Simulation summary

rev-vdW-DF2 predicts that O adatom on Rh(211) precovered with 7.9 O atoms per nm² (1.78 nm² cell) (remark: the layer rearranges into a higher form than its reference, and a lower one may exist) has a q_Bader(ads) of -0.72 e, a work-function difference between the surface with and without the adsorbate of -0.01 eV and a highest adsorbate normal-mode frequency (harmonic approximation) of 504 cm⁻¹.
r2SCAN+rVV10 predicts that a free-standing (001) film of 6 cation layers cut from monoclinic (P21/c) Hf0.5Zr0.5O2 (Hf and Zr in alternate planes, 2×1 cell, bare, doped with 1 Ce for Hf per 53 Å² cell, dopants in the middle layers) (remark: not checked against measurements) has an average effective coordination number (ECN) of cerium atoms of 6.4, a mean Ce–ligand bond length of 2.268 Å, a mean Bader charge qB of cerium of 2.38 e and a mean Δ(bond vector) far from dopants of 0.07 Å.
HSE06 on r2SCAN+rVV10 geometries gives AlN:Mg,Si (8.33 and 8.33 cat%, respectively), layered hexagonal structure with the layers fixed flat (clamped to the wurtzite phase's (0001) plane at +1% biaxial strain, one quasi-random Al40Mg4Si4N48 cell) (remark: this method missed its lab check) a computed bandgap (counting any defect levels) of 4.5 eV.
r2SCAN+rVV10 gives an O atom (in C3H8AlO2; bonded to H and Al) of the adsorbed product of the step O-AlMe(OiPr)* + H2O → O-Al(OH)(OiPr)* + CH4 (earlier: AlMe2(OiPr) monomer binds at O-H and loses Me as CH4) on monoclinic HfO2(-111) hydroxylated to 2.3 bridged and 2.3 terminal OH groups/nm² (coverage 0.76 per nm²) (remark: the product may have lower forms) a d(O–H) of 0.95 Å, a d(O–Al) of 1.70 Å and a vertical offset Δz from the highest non-H atom of the pre-adsorption surface of 2.2 Å.
harmonic transition-state theory on optB88-vdW//rev-vdW-DF2 gives the reaction Ir(EtCp)(cod)* → Ir(cyclo[C(CHCH3)CHCHCHCH])(cod)* + H* on Al/Ir-terminated IrAl(110) (cod: 1,5-cyclooctadiene) (remark: the same calculation in rev-vdW-DF2 missed its lab check on barriers; an adsorbate's ring lies on the surface, and has nearly left its metal) a log₁₀(k_−1/s⁻¹), reverse step, per site with θ = 1 for each reacting adsorbate, T = 300 °C of -5.5.
RPBE ΔSCF on r2SCAN+rVV10 geometries predicts that a C atom (bonded to H and 2 C, and to Ir of the surface; C-C 1.44 to 1.48 Å, C-surface Ir 2.23 Å) of intact adsorbed RuCp2 on clean Ir(111) (coverage 0.98 per nm²) (remark: not checked against measurements; partly dissociated, with a bond stretched by over 18%; at best metastable, as a reacted form is lower) has an EB(C 1s) + Φ(adsorbate-free surface) − EB(C 1s, C bonded to H, 2 C and Ru in RuCp2 gas) of -0.45 eV.
RPBE predicts that Pd at the Mo(110)/TiN(111) coincidence interface with N-terminated TiN (one solute atom per 0.98 nm², matched at 14:13 surface cells, rotated by 0.8°, TiN strained by 0.2% and -2.7%) (remark: the same calculation in r2SCAN missed its lab check; an idealized interface, with no sites tried inside the TiN; the fracture surfaces are metastable) has a Rice-Wang strengthening energy per solute atom (positive = strengthening, negative = embrittling), solute remaining on the TiN surface of 0.78 eV.
TASK gives an N vacancy near the interface of SiO2 on Si3N4 (model 2) (0.4 Å into the amorphous SiO2 from interface 2, at a site bonded to 3 Si) (remark: one site in one model; a metastable level in HSE06; includes a wider rearrangement of the stack; the defect moves or rebonds away from this site; the same calculation in HSE06 missed its lab check) a +1/0 CTL referenced to the VBM of amorphous Si3N4 of 2.49 eV.